Crystal; Symmetry; System; Method; Remark; Result
CH2NH adsorbed on Ni/Si-terminated NiSi(010) (axes b < a < c); -; -; detailed balance with unit sticking on optB88-vdW//rev-vdW-DF2; the same calculation in rev-vdW-DF2 missed its lab check on binding energies; "log₁₀ of the desorption rate coefficient in s⁻¹ at 200 °C -7.0; log₁₀ of the desorption rate coefficient in s⁻¹ at 300 °C -2.7; log₁₀ of the desorption rate coefficient in s⁻¹ at 400 °C 0.3"
C (carbon); Fd-3m; tensile loading in the [111] direction, uniaxial stress state; r2SCAN meta-GGA; -; "[1-10] lateral strain at a longitudinal tensile strain of 13.8% -0.5 %; [1-10] lateral strain at a longitudinal tensile strain of 15% -0.7 %"
Al2O3 on Al0.25Ga0.75N(0001); -; "O atom (bonded to 4 Al at 1.86 to 2.25 Å; 3.2 Å into the amorphous Al2O3 from the interface at the N face (000-1) of Al0.25Ga0.75N) in a stack"; r2SCAN ΔSCF on HSE06 geometries; "atoms' shifts narrowly missed their lab check; one small model of the interface; the glass has partly ordered"; O 1s chemical shift from the average binding energy in the bulk-like region of the amorphous Al2O3 0.33 eV
ZrAl; Cmcm; Al interstitial (Al_i); PBEsol + transition-state theory with r2SCAN vibrations; the same calculation in r2SCAN missed its lab check on diffusion in compounds; log10 of the defect diffusion coefficient along the c axis in cm²/s at 300 °C -11.9
gaseous Ir(MeCp)(cod); -; cod: 1,5-cyclooctadiene; PBE0-D3(BJ); -; "minimum Ir-C distance from the central atom to a ligand 2.093 angstrom; longest Ir–C distance from central atom to ligand 2.278 angstrom; IAO atomic charge at the Ir center 0.82 e; QTAIM charge on the central Ir 0.56 e"
one He atom on free-standing monolayer h-BN with a six-atom hole (one ring) whose 6 rim atoms each carry one H; -; -; RPBE-D3(0) on r2SCAN+rVV10 geometries; r2SCAN+rVV10 missed its lab check on the few such cases measured; ΔE_ads in the physisorption well (negative when bound) -0.032 eV
the reaction CH3C(CH2)CH3* → CH3C(CH2)CH2* + H* on N/Ti-terminated TiN(100); -; -; r2SCAN+rVV10//rev-vdW-DF2; the same calculation in rev-vdW-DF2 missed its lab check; "E_a from the adsorbed reactant 1.14 eV; energy of the activated complex relative to the reactant in the gas phase 0.35 eV"
Mo2C; Pbcn; Al on Mo's site, rich limits set by the pure elements or spontaneous vacancies, ignoring other compounds; PBEsol on r2SCAN geometries; not checked against measurements; "dissolution energy of Al from bulk Al (Mo-rich) 0.51 eV; dissolution energy of Al from bulk Al (C-rich) 0.21 eV"
wurtzite GaN; P63mc; K on Ga's site; r2SCAN with HSE06 band edges + a polaron self-interaction correction; the host's gap may be too narrow; "(-/2-) CTL above the VBM 1.78 eV; (-/2-) CTL below the CBM 1.43 eV"
gaseous Nb(OEt)5; -; name: pentaethoxoniobium; binary-encounter-Bethe (BEB) theory on Hartree-Fock orbitals with an ωB97M-V threshold; "not checked against measurements; Hartree-Fock's electronic state may differ from DFT's"; "electron-impact ionisation rate coefficient for Maxwellian electrons at kT = 2 eV 6e-16 m³/s; electron-impact ionisation rate coefficient for Maxwellian electrons at kT = 3 eV 5.4e-15 m³/s; electron-impact ionisation rate coefficient for Maxwellian electrons at kT = 5 eV 3.9e-14 m³/s; electron-impact ionisation rate coefficient for Maxwellian electrons at kT = 10 eV 2.3e-13 m³/s"
isolated Se⁰–Sb⁰ atom pair; -; different orbitals for different spins, lowest state found; scalar-relativistic r2SCAN; -; "expectation value of the total spin-squared operator S² at r = 1.3 Å 0.76; expectation value of the total spin-squared operator S² at r = 1.4 Å 0.76; expectation value of the total spin-squared operator S² at r = 1.5 Å 0.76; expectation value of the total spin-squared operator S² at r = 1.6 Å 0.76; expectation value of the total spin-squared operator S² at r = 1.8 Å 0.76; expectation value of the total spin-squared operator S² at r = 2 Å 0.76"
vacuum-separated Hf0.5Zr0.5O2 (001) slab containing 12 cation planes and constructed from the non-centrosymmetric orthorhombic structure (space group Pca2_1); -; polar along c, Hf and Zr ordered in alternate layers, positive face with 2 adsorbed H2O minus 1 H⁺, negative face with 2 adsorbed H2O plus 1 H⁺, all per 26 Å²; r2SCAN+rVV10; not checked against measurements; "mean length of the bonds from OH to its 2 coordinating metal ions at the negative polar termination 2.19 angstrom; average QTAIM charge of OH with 2 cation neighbors at the surface with negative polarization charge -0.69 e; mean M–(μ_1-H2O) distance on the P− side 2.28 angstrom; mean q_Bader of H2O bound to 1 cation (P− surface) -0.02 e"
reaction Mo((CH3)3CN)2Cl2* + Al(CH3)2* → Mo((CH3)3CN)2Cl* + Al(CH3)2Cl* on Mo(110); -; -; harmonic transition-state theory on rev-vdW-DF2; "this method missed its lab check on barriers; a lower path, on which other bonds change too, may exist; the barrier may be far too high, as the path may not begin at the reactant's lowest pose; further bonds break past the saddle"; "log10 of the forward rate constant in site⁻¹ s⁻¹ at 200 °C and unit coverages 5.7; log10 of the forward rate constant in site⁻¹ s⁻¹ at 300 °C and unit coverages 6.8; log10 of the forward rate constant in site⁻¹ s⁻¹ at 400 °C and unit coverages 7.7; log10 k_b (s⁻¹ per site, unit coverages) at 300 °C 9.7"
vacant O site in amorphous In–Ga–Zn oxide (In:Ga:Zn = 1:4:1); -; realization no. 1 of the 174-atom cell; r2SCAN + transition-state theory; "a learned potential made the glass; not checked against measurements; corrected for the glass's own relaxation; a lower path may be missing"; "log10 D (cm²/s) at 100 °C, q = +2 -30.7; log10 D (cm²/s) at 200 °C, q = +2 -24.9; log10 D (cm²/s) at 300 °C, q = +2 -21.1; log10 D (cm²/s) at 400 °C, q = +2 -18.5"
gaseous TeCl(OEt); -; name: chloro(ethoxo)tellurium; binary-encounter-Bethe (BEB) theory on Hartree-Fock orbitals with an ωB97M-V threshold; not checked against measurements; "σ_ion (total, electron impact, 10 eV) 0.429 Å²; σ_ion (total, electron impact, 12 eV) 0.966 Å²; σ_ion (total, electron impact, 15 eV) 2.42 Å²; σ_ion (total, electron impact, 20 eV) 5.58 Å²; σ_ion (total, electron impact, 30 eV) 10.0 Å²; σ_ion (total, electron impact, 50 eV) 13.6 Å²"
one Al atom on a free-standing h-BN sheet, one layer thick, with a 21.8° grain boundary built from 5-7 dislocation cores with B-B bonds; -; -; RPBE on r2SCAN+rVV10 geometries; not checked against measurements; "crossing barrier from the upper face to the lower face, with the landed adatom as initial state 3.04 eV; penetration barrier from below, relative to the landing site 2.65 eV"